First-principles data

crystal; symmetry; case; method; remark; result
bond-cleaving attack of HF, accompanied by AcOH, on the Si–N bond of the Si3N4 cluster model Si(NHSiH₃)₂(OH)-NHSiH₃ in water; -; associative mechanism, 3 additional explicit waters, preformed etchant complex at 1 mol/L; ωB97M-V/SMD//B3LYP-D4; this method missed its lab check; "electronic complexation energy (reactant complex minus separated reactants) -45.5 kJ mol⁻¹; electronic energy ΔE of the first TS (formation of the silicon-fluorine bond) with the isolated reactants as zero -39.5 kJ mol⁻¹; electronic energy of the adduct intermediate relative to the separated reactants -87.3 kJ mol⁻¹; electronic energy of the silicon–nitrogen bond cleavage transition state (TS2) referenced to the infinitely separated reactants -81.2 kJ mol⁻¹; electronic energy of the post-reactive complex measured from the reactants at infinite separation -98.2 kJ mol⁻¹"
amorphous InGaZnO4 (cooled at 270 K/ps); -; "Ga atom (bonded to 5 O; 2.93 Å from the defect) at interstitial H (charge -1; as H on metal; nearest metals Zn at 1.6 Å, In at 2.1 Å, Ga at 2.3 Å, Ga at 2.9 Å and Ga at 3.0 Å)"; LAK on r2SCAN geometries; "such values missed their lab check; a learned potential made the glass; usually not the lowest form at this charge"; gallium-71 quadrupolar coupling C_Q 18.9 MHz
GaEt3 adsorbed on bare β-Ga2O3(010); -; coverage 0.73 per nm², reacted: split into GaC4H10 (on O) and C2H5 (on Ga), 1 Ga-C bond opened; ωB97M-V//r2SCAN+rVV10; "not checked against measurements; the surface is metastable, as it has a lower form; other products may be lower"; reactive adsorption energy from the gas (negative if exothermic) -3.89 eV
A-lanthanum sesquioxide; -; silicon at an interstitial site; DFT-HSE06; "r2SCAN misplaces the host's 4f levels; a lower state may be missing; the host's gap may be too narrow; this method missed its lab check"; "(4+/2+) charge transition level above the VBM 3.48 eV; (4+/2+) charge transition level below the CBM 1.80 eV; (2+/0) charge transition level above the VBM 4.17 eV; (2+/0) charge transition level below the CBM 1.10 eV"
CaF2; Fm-3m; slip by 1/2[1-10] on (110), between atomic planes 1.92 Å apart; DFT-r2SCAN; not checked against measurements; "unstable stacking fault energy γ_usf with relaxation only normal to the slip plane 1472 mJ/m²; u_max/u_slip on the γ-line, with relaxation only perpendicular to the slip plane 0.5; maximum restoring stress, relaxation along the plane normal only 16.19 GPa"
AlN(0001), with NH2 on three in four of the top Al atoms and NH3 on the rest, carrying the product of N-H* + MoO2Cl2 → N-MoO2Cl* + HCl; -; H2 adsorbed, 1.00 nm² cell; transition-state theory on optB88-vdW//r2SCAN+rVV10; "not checked against measurements; the polar slab has an unscreened field; the precursor's own reaction is doubtful; the reference surface relaxed to a lower form"; "Arrhenius activation energy of molecular desorption at 250 °C 0.03 eV; base-10 logarithm of the rate constant for desorption of the intact molecule in s⁻¹ at 150 °C 12.3; base-10 logarithm of the rate constant for desorption of the intact molecule in s⁻¹ at 250 °C 12.3; base-10 logarithm of the rate constant for desorption of the intact molecule in s⁻¹ at 350 °C 12.4; base-10 logarithm of the rate constant for desorption of the intact molecule in s⁻¹ at 450 °C 12.4"
copper; #225; Mg_Cu-C_i pair, periodic simulation cell of 108 sites; RPBE on rescaled r2SCAN geometries; "not checked against measurements; only an order of magnitude, with no vibrational entropy"; "log₁₀ K_pair at 100 °C (dilute-limit equilibrium ratio of pair concentration to the product of isolated-solute concentrations, all per host atom) 2.5; log₁₀ K_pair at 400 °C (dilute-limit equilibrium ratio of pair concentration to the product of isolated-solute concentrations, all per host atom) 2.0"
vacancy-compensated Hf-doped Al₀.₆₇Sc₀.₃₃N in the layered hexagonal phase, kept flat, with 18.8% Hf and 6.25% vacancies per cation site; -; zero external stress, random alloy modelled by one Al₂₀Sc₁₆Hf₉N₄₈ SQS; DFT (LDA); not checked against measurements; "unit-cell dimension a 3.502 Å; unit-cell edge c 4.338 Å"
a-Si₃N₄ slab terminated by NH₂ (4.3 nm⁻²) and NH (4.3 nm⁻²); -; "tricarbonyl(1,3-cyclohexadiene)ruthenium adsorbed on a full inhibitor layer of acetic acid (bound by AcOH + NH2* → C2H3O2* + NH3; 4.3 per nm²), less one molecule per cell,, lateral cell area: 1.16 nm²"; transition-state theory on ωB97M-V//r2SCAN+rVV10; "not checked against measurements; one patch of a glass that a learned potential made; the slab has a lower form; with estimated vibrations"; "Arrhenius activation energy of molecular desorption at 250 °C 0.78 eV; base-10 logarithm of the rate constant for desorption of the intact molecule in s⁻¹ at 150 °C 8.7; base-10 logarithm of the rate constant for desorption of the intact molecule in s⁻¹ at 250 °C 10.5; base-10 logarithm of the rate constant for desorption of the intact molecule in s⁻¹ at 350 °C 11.7"
CH₂CHCH* + O* -> CHCHCH* + OH* on Mo (110); -; -; harmonic transition-state theory on optB88-vdW//rev-vdW-DF2; the same calculation in rev-vdW-DF2 missed its lab check on barriers; "log10(kf/s⁻¹) at 200 °C, per site at unit coverages -0.6; log10(kf/s⁻¹) at 300 °C, per site at unit coverages 1.7; log10(kf/s⁻¹) at 400 °C, per site at unit coverages 3.4; log10(k_rev/s⁻¹) at 300 °C, per site at unit coverages 7.6"
TS of the silylation TaF₅(g) + SiHCl₃(g) → Ta(SiCl₃)F₄(g) + HF(g); -; singlet PES; ωB97X-D3(BJ); -; "distance between the H and F atoms of the bond being made 1.07 Å; H–F Mayer bond order (forming bond) 0.58"
indium monoarsenide; -; iron dopant on an indium site, RTA at 300 K, 1×10^20 uncharged defects per cm³, each with 5 unpaired electrons; HSE06 (partly with r2SCAN force constants) + T-matrix and Boltzmann transport; "the same calculation in r2SCAN missed its lab check; leaves out scattering by the defect's spin or reorientation"; "vibrational frequency below which modes carry 50% of the phonon heat flux 1.0 THz; phonon mean free path (MFP) at which cumulative κ reaches 50% of the total 420 nm"
adsorbed SiOCH(CH₂N(CH₃)₂)(CH₃) on the Ni/Si-terminated (111) surface of NiSi; -; -; RPBE//rev-vdW-DF2; the same calculation in rev-vdW-DF2 missed its lab check; formation energy relative to CH₄(g), NH₃(g), H₂O(g), SiH₄(g) and H₂(g) 4.60 eV
Si₀.₅Ge₀.₅(100)-(2×1) with one H per dimer atom; -; etch step H2O2(g) → H2O (near the surface, with no covalent bond to it) + O (on the site's own Ge and its neighbour Si), with the surface's Ge-Si (the named bond) parted (the first reaction of H2O2 near the Ge-Si dimer bond of (*Si)2(*SiH)GeH), one Si at the site coordinated before the step to H at 1.49 Å and Ge at 2.38, 2.39 and 2.44 Å, 1.22 nm² simulation cell; HSE06-D3(BJ)//r2SCAN+rVV10; "r2SCAN+rVV10 missed its lab check on barriers; another bond may react more easily; one random arrangement of the alloy"; "activation energy from the adsorbed state 1.06 eV; saddle-point energy relative to the separated reactants 0.84 eV; reverse activation energy 5.42 eV; overall barrier (largest rise from any state to a later one) 1.06 eV"
the gas-phase dissociative ionization e⁻ + TiH3(SH) → TiH2(SH) + H⁺ + 2 e⁻; -; -; CCSD(T)//ωB97X-D3(BJ); not checked against measurements; thermodynamic threshold (T = 0 K) 16.01 eV
gaseous Mo(O)H; -; name: hydridooxomolybdenum; ωB97M-V//ωB97X-D3(BJ); the doublet is spin-contaminated, so the true gap may differ much; ΔEel(quartet → doublet) 0.35 eV
Σ29 (423)[11-2] symmetric tilt grain boundary in L12 Al3Sc; -; -; DFT-r2SCAN; not checked against measurements; work of separation, W_sep 2.06 J/m2
Tc + Hg system (two neutral atoms in free space); -; lowest electronic state found, interaction energy divided by the bare nuclear Coulomb repulsion; scalar-relativistic r2SCAN; not checked against measurements; "screening function χ at an internuclear separation of 0.9 Å 0.00803; screening function χ at an internuclear separation of 1 Å 0.00553"
the reaction CH2NC* → CHNC* + H* on Ir(111); -; -; rev-vdW-DF2; this method missed its lab check; transition-state energy relative to the adsorbed reactant 0.89 eV
amorphous SiO₂ with a methylated surface, used as a model of SiOCH, having 2.8 Si-CH₃ and 1.4 OH per square nanometer; -; reaction O-H* + SiH3Me → O-SiH2Me* + H2 (SiH3Me = methylsilane), surface cell area 1.45 nm², p = 10 Pa; transition-state theory on ωB97M-V//r2SCAN+rVV10; "r2SCAN+rVV10 missed its lab check on sticking probabilities; one patch of a glass that a learned potential made; the slab may have a lower form"; "log10 of the net turnover frequency in s⁻¹ at 150 °C, neglecting competing reactions -14.6; log10 of the net turnover frequency in s⁻¹ at 250 °C, neglecting competing reactions -11.7; log10 of the net turnover frequency in s⁻¹ at 350 °C, neglecting competing reactions -9.7; log10 of the net turnover frequency in s⁻¹ at 450 °C, neglecting competing reactions -8.2"
SbOF₃⁻(g) → SbF₃⁻(g) + O(g); -; -; ωB97M-V//ωB97X-D3(BJ); "not checked against measurements; unsure, as CCSD(T) disagrees"; dissociation energy (T = 0 K) 3.68 eV
fluorinated wz-ZnO(101̄0), 11.9 F nm⁻²; -; reaction Zn* + 2 F* + CH3COOH(g) → Zn vacancy + ZnF(CH3COO)(g) + HF(g) at a top Zn atom (originally bonded to 4 F and 1 O), lateral cell area of 1.34 nm²; r2SCAN+rVV10; "this method missed its lab check on which materials etch; the surface is metastable, as it has a lower form"; overall reaction energy per removed atom 2.55 eV
amorphous Si2N2O; -; one H2 molecule; PBE0-D3(BJ) on r2SCAN+rVV10 geometries; "not checked against measurements; a learned potential made the glass"; insertion energy at the most favorable site (from the gas phase, negative when bound, median across 5 cells) -0.12 eV
cubic SrTiO3; Pm-3m; interstitial Ta; r2SCAN with HSE06 band edges + a polaron self-interaction correction; "a lower state may be missing; an unsure finite-size correction"; "zero-phonon line for hole capture in charge state +4 3.16 eV; Franck-Condon shift dFC for capture of a hole by a center of charge +4 0.85 eV; avg. phonon energy (h⁺ capture at q = +4) 75 meV; Huang–Rhys factor (lower bound) for hole capture in the +4 charge state 11.2; classical barrier for nonradiative hole capture in charge state +4 1.57 eV; free-to-bound emission linewidth at room temperature (hole capture in charge state +4) 0.63 eV"
reaction Ru(acac)2(CO)2* → Ru(acac)2(CO)* + CO* on Ru(0001) precovered with 1.9 acac per nm²; -; 1.59 nm² cell, acac: acetylacetonate; rev-vdW-DF2; "this method missed its lab check on clean surfaces' barriers; the saddle has no imaginary mode on a rigid slab"; transition-state energy relative to the adsorbed reactant 0.58 eV
Co at the Σ5(001) twist GB in fcc Rh; -; sitting substitutionally on Rh positions, solute excess counted as 1.38 solute atoms per nm²; PBEsol + Landauer transport; "the same calculation in r2SCAN missed its lab check on pure metals' clean boundaries; what a magnetic solute adds depends strongly on the functional; may not be converged"; "spin-resolved specific resistance (spin up) 0.903 fΩ m²; spin-down RA product 0.862 fΩ m²"
tantalum(IV) carbide; #225; copper diffusion by exchange with a vacancy, Ta-site substitutional–vacancy pair, vacancy also on the Ta site; DFT-r2SCAN; -; "Bader charge of Cu in the lowest-energy configuration 0.66 e; m_Cu, lowest-energy state 0.0 Bohr magnetons; defect relaxation volume in the ground state -2.5 Å3; shortest Cu–C interatomic distance in the most stable configuration 2.08 Å"
amorphous GaZnO_x (Ga/Zn = 1/5); -; "O atom (of a hydroxyl; neighbours Zn at 1.94 Å (which has 4 O), Zn at 2.08 Å (4 O), Zn at 2.12 Å (4 O); H at 0.967 Å; 0.97 Å from the defect) at interstitial H (charge +1; as a hydroxyl; nearest metals Zn at 2.4 Å, Zn at 2.6 Å, Zn at 2.6 Å, Zn at 2.6 Å and Zn at 2.7 Å)"; LAK ΔSCF on r2SCAN geometries; "a learned potential made the glass; without the cell's charged background, about 0.2 eV higher per unit of positive charge"; oxygen 1s core-level binding energy minus its mean value in the film without defects 2.00 eV
gaseous SnMeBr3⁺; -; doublet, cation of: tribromo(methyl)tin; ωB97X-D3(BJ); -; "Sn–C separation 2.098 Å; min. Sn-Br distance (centre to ligand) 2.381 Å; maximum centre-to-ligand Sn–Br distance 2.521 Å; smallest Br–Sn–Br bond angle 70 °; widest Br–Sn–Br angle 110 °; smallest ∠(Br–Sn–C) 115 °"
gas-phase dissociative electron attachment e⁻ + Si(O)MeCl → SiOCl⁻ + CH3; -; -; ωB97M-V//ωB97X-D3(BJ); not checked against measurements; thermodynamic threshold (T = 0 K) 0.48 eV
gas-phase reaction Ti(NMe2)4 → TiH(NMe2)3 + MeN=CH2; -; -; transition-state theory on r2SCAN-D4//PBE0-D3(BJ); not checked against measurements; "log10 of the first-order rate coefficient at the high-pressure limit, in s⁻¹, at 200 °C -9.3; log10 of the first-order rate coefficient at the high-pressure limit, in s⁻¹, at 300 °C -5.3; log10 of the first-order rate coefficient at the high-pressure limit, in s⁻¹, at 400 °C -2.6"
alpha-GeTe; R3m; Sc on Ge's site; DD-RSH-CAM; "a further charge may be stable; this method missed its lab check"; "maximum stable charge state 1 e; lowest stable defect charge state 0.00 e"